## gas-phase dissociation PtCp2⁺ → PtCp⁺ + Cp
ωB97M-V//ωB97X-D3(BJ) results
remark: not checked against measurements; a ground state's spin is unsure
fragmentation energy at 0 K: 4.53 eV

## cubic Co in Fm-3m, #225, S–vacancy complex, ferromagnetic state, 12-fold Co-coordinated S, including the cost of creating the vacancy, H₂S as S source and H₂ as by-product
r2SCAN on rescaled RPBE geometries results
remark: not checked against measurements; it has a very soft mode at the vacancy, so its vibrations are rough; this functional tends to overestimate metals' moments
heat of solution with the ZPE correction calculated in RPBE: 1.26 eV

## amorphous 1:3:6 indium-gallium-zinc oxide, O atom (bonded to 1 In, 1 Ga and 1 Zn; 2.54 Å from the defect) at interstitial H (charge -1; as H on metal; nearest metals Zn at 1.6 Å, In at 2.2 Å, Zn at 2.6 Å, Ga at 2.7 Å and Ga at 3.1 Å)
HSE06 on r2SCAN geometries results
remark: such values missed their lab check; a learned potential made the glass; usually not the lowest form at this charge; includes a lasting rearrangement of the glass
¹⁷O quadrupolar coupling constant C_Q: 5.79 MHz

## Ir(100) + 0.9 N/nm² (adsorbed on the bare surface), reaction 1/2 N2(g) → N(surface), 1.18 nm² slab cell
rev-vdW-DF2//r2SCAN+rVV10 results
remark: r2SCAN+rVV10 missed its lab check
cumulative average reaction energy up to this coverage, starting from zero: -0.20 eV

## hydroxyl-terminated wurtzite ZnO(0001) with bridging OH at a surface density of 5.6 nm⁻², Si atom (in C6H16NSi; bonded to 2 H and N, and to O of the surface) of reacted SiH3(NiPr2) (split into C6H16NSi (on O) and H (on Zn)), adsorbate coverage of 0.92 per nm²
r2SCAN on r2SCAN+rVV10 geometries results
remark: the slab has an unscreened polarization field; other products may be lower
ground-state partial charge on Si from Bader analysis: 2.89 e
final-state partial charge on Si from Bader analysis, including the charge of the core hole: 2.48 e
adsorbate's uptake of Bader electrons in response to core ionisation (overstates the charge transfer): 0.35

## cubic MgO in Fm-3m, #225, Va_Mg–Na_Mg complex, charge +1, spin 2, about C2v symmetry, nucleus: O with 4 Mg at 2.02 to 2.21 Å and 1 Na at 2.25 Å, with the most spin, mean of 2 alike
r2SCAN on HSE06 geometries results
remark: in a test radical the isotropic part was over 25% off the all-electron value
isotropic ¹⁷O HFCC: -20.6 MHz
anisotropic ¹⁷O hyperfine coupling constant b (A∥ = a + 2b): -24.9 MHz

## ZrCp2Cl2 adsorbed on Al-terminated D023-ZrAl3(110)
optB88-vdW//rev-vdW-DF2 results
remark: the same calculation in rev-vdW-DF2 missed its lab check
E_ads (negative if bound): -1.10 eV
energy of formation from Zr(s), CH₄(g), HCl(g) and H₂(g): 5.20 eV

## CO adsorbed on bare GaP(110), coverage 0.80 per nm², intact
HSE06-D3//r2SCAN+rVV10 results
remark: the same calculation in r2SCAN+rVV10 missed its lab check
adsorption energy E_ads (negative = exothermic): -0.49 eV

## reaction Cu(dmap)2* → Cu(CH3N(CH3)CH2CH(CH2)O)(dmap)* + H* on Al-terminated θ-CuAl2(001) precovered with 1.6 dmap per nm², 1.83 nm² cell, dmap: 1-dimethylamino-2-propoxide
optB88-vdW//rev-vdW-DF2 results
remark: the same calculation in rev-vdW-DF2 missed its lab check on clean surfaces' barriers; the surface itself rearranges; the layer rearranges into a higher form than its reference, and a lower one may exist; it binds differently on the clean surface
TS energy shift, covered minus clean surface, gas-referenced: 1.29 eV

## TiO₂ in non-crystalline form, reaction Ti-O + H2S → Ti-SH + H-O of one molecule with one Ti-O bond, scission of a representative 1.96 Å bond, with 6 O around the attacked titanium and 3 Ti around the leaving oxygen, whose other bonds lie 99° and 102° from it
rev-vdW-DF2 on r2SCAN+rVV10 geometries results
remark: not checked against measurements; a learned potential made the glass; other bonds change too; the search is unsure in glasses with a metal
initial-state energy (molecule next to the bond) referenced to the free gas and the bare glass: 2.53 eV

## OH/H-terminated Ge(100)-(2×1) (one of each per dimer, all OH on the same side of the dimer row), band of the Ge-O stretch of OH bonded to Ge (3 modes per cell) at the reacting site after the step O-H* + SiMe3(NMe2) → O-SiMe3* + HNMe2, 1.3 nm² per periodic cell
r2SCAN+rVV10 results
remark: the product may have lower forms
ν̃_harm of the band's lowest-wavenumber component: 639 cm⁻¹
upper end of the band's harmonic frequency range: 659 cm⁻¹
ω_harm for an E-field along the surface normal: 658 cm⁻¹
harmonic IR band position for light polarized parallel to the surface: 653 cm⁻¹

## a-SiO₂ (free OH termination) + 0.7 HF(ads)/nm² in a rearranged geometry, 1.45 nm² slab cell
r2SCAN+rVV10 results
remark: a rebuilt layer, which a real surface needn't reach; one patch of a glass that a learned potential made
mean F-Si bond length for added F bonded to 1 Si: 1.568 Å